{"formula": "Hf2Ni", "sg": "I4/mcm", "case": "crystal structure from r2SCAN", "xc": "PBEsol + Boltzmann transport with a constant mean free path", "remark": "the same calculation in r2SCAN missed its lab check; a component's sign depends on the scattering that is assumed", "normal Hall coefficient at 295 K (low field along a, negative for n-type conduction) [×10⁻¹⁰ m³/C]": 3.08, "ordinary Hall coefficient R0 in the low-field limit (T = 295 K, H ∥ c, negative for electrons) [×10⁻¹⁰ m³/C]": 6.08, "direction-averaged ordinary low-field Hall coefficient RH at 295 K (negative for electrons) [×10⁻¹⁰ m³/C]": 4.08}
{"formula": "CaAu2Ge2", "sg": "I4/mmm", "case": "crystal structure from r2SCAN", "xc": "HSE06 + Boltzmann transport with a constant relaxation time", "remark": "the same calculation in r2SCAN missed its lab check on Hall coefficients for a constant mean free path", "normal Hall coefficient at 295 K (low field along a, negative for n-type conduction) [×10⁻¹⁰ m³/C]": 0.964, "ordinary Hall coefficient R0 in the low-field limit (T = 295 K, H ∥ c, negative for electrons) [×10⁻¹⁰ m³/C]": -0.406, "direction-averaged ordinary low-field Hall coefficient RH at 295 K (negative for electrons) [×10⁻¹⁰ m³/C]": 0.507}
{"formula": "SrPdIn2", "sg": "Cmcm", "case": "r2SCAN-relaxed structure, a < c < b", "xc": "LAK + Boltzmann transport with a constant mean free path", "remark": "the same calculation in r2SCAN missed its lab check", "normal Hall coefficient at 295 K (low field along a, negative for n-type conduction) [×10⁻¹⁰ m³/C]": -3.43, "ordinary Hall coefficient R0 at 295 K in a weak field parallel to b (negative for electron-like carriers) [×10⁻¹⁰ m³/C]": 5.77, "ordinary Hall coefficient R0 in the low-field limit (T = 295 K, H ∥ c, negative for electrons) [×10⁻¹⁰ m³/C]": 1.34, "direction-averaged ordinary low-field Hall coefficient RH at 295 K (negative for electrons) [×10⁻¹⁰ m³/C]": 1.23}
{"formula": "body-centered tetragonal indium", "case": "crystal structure from r2SCAN", "xc": "HSE06 + Boltzmann transport with a constant relaxation time", "remark": "the same calculation in r2SCAN missed its lab check on Hall coefficients for a constant mean free path; the mean Hall coefficient's sign depends on the scattering that is assumed", "normal Hall coefficient at 295 K (low field along a, negative for n-type conduction) [×10⁻¹⁰ m³/C]": -0.409, "ordinary Hall coefficient R0 in the low-field limit (T = 295 K, H ∥ c, negative for electrons) [×10⁻¹⁰ m³/C]": 0.261, "direction-averaged ordinary low-field Hall coefficient RH at 295 K (negative for electrons) [×10⁻¹⁰ m³/C]": -0.186}
{"formula": "CaZn5", "sg": "P6/mmm", "case": "crystal structure from r2SCAN", "xc": "PBEsol + Boltzmann transport with a constant relaxation time", "remark": "the same calculation in r2SCAN missed its lab check on Hall coefficients for a constant mean free path", "normal Hall coefficient at 295 K (low field along a, negative for n-type conduction) [×10⁻¹⁰ m³/C]": 0.596, "ordinary Hall coefficient R0 in the low-field limit (T = 295 K, H ∥ c, negative for electrons) [×10⁻¹⁰ m³/C]": 0.756, "direction-averaged ordinary low-field Hall coefficient RH at 295 K (negative for electrons) [×10⁻¹⁰ m³/C]": 0.649}
{"formula": "La3Ni4Si4", "sg": "Immm", "case": "r2SCAN-relaxed structure, a < b < c", "xc": "LAK + Boltzmann transport with a constant mean free path", "remark": "the same calculation in r2SCAN missed its lab check; a component's sign depends on the scattering that is assumed", "normal Hall coefficient at 295 K (low field along a, negative for n-type conduction) [×10⁻¹⁰ m³/C]": 1.50, "ordinary Hall coefficient R0 at 295 K in a weak field parallel to b (negative for electron-like carriers) [×10⁻¹⁰ m³/C]": 3.85, "ordinary Hall coefficient R0 in the low-field limit (T = 295 K, H ∥ c, negative for electrons) [×10⁻¹⁰ m³/C]": 0.427, "direction-averaged ordinary low-field Hall coefficient RH at 295 K (negative for electrons) [×10⁻¹⁰ m³/C]": 1.93}
{"formula": "Ca5Ge3", "sg": "I4/mcm", "case": "crystal structure from r2SCAN", "xc": "LAK + Boltzmann transport with a constant relaxation time", "remark": "the same calculation in r2SCAN missed its lab check on Hall coefficients for a constant mean free path; the structure isn't fully relaxed; its Fermi surface is small, so slight doping could change this greatly; a component's sign depends on the scattering that is assumed", "normal Hall coefficient at 295 K (low field along a, negative for n-type conduction) [×10⁻¹⁰ m³/C]": -208, "ordinary Hall coefficient R0 in the low-field limit (T = 295 K, H ∥ c, negative for electrons) [×10⁻¹⁰ m³/C]": -316, "direction-averaged ordinary low-field Hall coefficient RH at 295 K (negative for electrons) [×10⁻¹⁰ m³/C]": -244}
{"formula": "Li2Pd3B", "sg": "P4_332", "case": "crystal structure from r2SCAN", "xc": "HSE06 + Boltzmann transport with a constant mean free path", "remark": "the same calculation in r2SCAN missed its lab check", "295 K ordinary Hall coeff. (low field, − for electrons, + for holes) [×10⁻¹⁰ m³/C]": -7.08}